Computed values

Q: What does hybrid DFT (HSE06) give for CGaV2 (space group R-3m) (remark: doubtful: it includes the strain energy of another functional's geometry)?
A: The formation energy is -0.55 eV per atom.

Q: What does DFT (r2SCAN) give for PdRuZn2 (space group P4/mmm)?
A: The formation energy is -0.23 eV per atom.

Q: What does hybrid DFT (HSE06) give for Ca2CdAl7 (space group P4mm)?
A: The formation energy is -0.22 eV per atom.

Q: What does DFT (r2SCAN) give for Cl5FPb2 (space group I4mm)?
A: The formation energy is -1.17 eV per atom.